First-principles data

Co4N (space group Pm-3m), Cd substituting for Co (12-fold site), 1 in 32
functional: PBEsol+DMFT
highest long-lived on-site d-electron moment in the paramagnetic (PM) phase: 1.770 μB
largest instantaneous d-electron local moment: 1.932 μB

SrFeO2Cl (space group C2/m), (110) surface plane, 10.8 Å thick film
functional: DFT (LDA)
remark: not the ground state
magnetization M: 0.86 μ_B/atom

Mg2LaPd (space group Cmcm)
functional: DFT (PBEsol)
near-Fermi-level density of states (DOS, window half-width ≈ 0.2 eV): 0.593 states/eV per atom

Hf2SnS4Se2 (space group P3m1), neutral S-site vacancy (site 3 of 4), 36-atom simulation cell
functional: r2SCAN+D3(BJ)
calculated width of the largest electronic gap close to EF: 0.669 eV
calculated HOMO-LUMO gap: 0.669 eV

IrCo7 (space group Fm-3m)
functional: TM
near-Fermi-level density of states (DOS, window half-width ≈ 0.4 eV): 1.140 states/eV per atom
electron spin polarization in an energy window around EF: -53.38 %
maximum local spin moment: 1.879 μB

WIr3, film, in (100) orientation,, thickness ≈ 9 Å, indexed as {0001} in the underlying hexagonal cell, Co substituted for the outermost Ir
functional: HISS
magnetization M: 0.65 μ_B/atom

Mg3TiNi4 (space group P4/mmm)
functional: PET-OMat-S (machine-learned potential)
C44: 66.28 GPa
Poisson's ratio (Voigt–Reuss–Hill average): 0.315
longitudinal sound speed in the polycrystalline material: 5.369 km/s
aggregate shear-wave velocity VS: 2.788 km/s
Debye temperature ΘD from the average sound velocity: 385.1 K

chromia (space group Immm), (010) surface plane, 5.8 Å thick film
functional: PBEsol+SOC
remark: not the ground state
magnetization M: 1.20 μ_B/atom

ZrTi3N4 (space group I4/mmm), (100) surface plane, 8.6 Å thick film
functional: hybrid DFT (HSE06)
remark: doubtful: it includes the strain energy of another functional's geometry
surface energy per unit area: 1.38 J/m2

SrPd3Si (space group C2/m), Pd-site Pt (12-fold site), on 1 of 18 sublattice sites
functional: DFT (r2SCAN)
near-Fermi-level density of states (DOS, window half-width ≈ 0.4 eV): 0.375 states/eV per atom

Ba2OHI (space group C2/m), (100) surface plane, 12.2 Å thick film
functional: DFT (r2SCAN)
EA: 1.18 eV

MgGeAs2 (space group I-42d)
functional: DFT (PBEsol)
volume: 24.6 A^3/atom

In2Al3P2Sb3 (space group Cm), neutral In-site vacancy (next to 4 P), 30-atom supercell, referenced to the pure elements
functional: MS-PBEl
remark: doubtful: it includes the strain energy of another functional's geometry
E_form: 3.60 eV

silver copper sulfide (space group Pnma), (100) surface plane, 11.9 Å thick film
functional: BLYP+D3
valence band maximum below the vacuum level: 3.03 eV

silicon monotelluride (space group R-3m), two-dimensional structure, 3-layer
functional: rev-vdW-DF2
remark: doubtful
work function: 4.08 eV

EuPdGe3 (space group I4mm), (100) surface, 4.4 Å film
functional: SevenNet-0 (machine-learned potential)
surface energy per unit area: 0.54 J/m2

Ba3In2As4 (space group C2/m), In-site Cd, on 1 of 6 sublattice sites
functional: r2SCAN+rVV10
calculated width of the largest electronic gap close to EF: 0.393 eV
calculated HOMO-LUMO gap: 0.000 eV

U4Ir4GaSn (space group P4/m)
functional: HISS
near-Fermi-level density of states (DOS, window half-width ≈ 0.4 eV): 0.474 states/eV per atom
electron spin polarization in an energy window around EF: 17.17 %
maximum local spin moment: 1.873 μB

HfTaSi2C4 (space group P3m1), (11-20) surface, 4.9 Å film
functional: hybrid DFT (HSE06)
work function: 3.71 eV

Pd3Ni (space group I4/mmm)
functional: DFT (PBEsol)
longitudinal sound speed in the polycrystalline material: 5.070 km/s
aggregate shear-wave velocity VS: 2.431 km/s
Debye temperature ΘD from the average sound velocity: 340.4 K

Zr2AlSi2, film, in (100) orientation,, thickness t ≈ 8 Å (ordered-cell indices), In substitution at the outermost Al sites
functional: PBEsol+D3(BJ)-ATM
near-Fermi-level density of states (DOS, window half-width ≈ 0.2 eV): 0.600 states/eV per atom

KScRu2O6 (space group Imm2), (100) surface, 11.3 Å film
functional: BEEF-vdW
work function: 5.34 eV

Sr2Ga2Ge (space group C2/m)
functional: DFT (PBEsol)
lowest Γ-point phonon frequency excluding acoustic modes (imaginary reported as negative): 36.76 1/cm

LaTi3O7 (space group P21/m), O-site Cl (site 5 of 7), on 1 of 28 sublattice sites
functional: DFT (PBEsol)
near-Fermi-level density of states (DOS, window half-width ≈ 0.4 eV): 0.398 states/eV per atom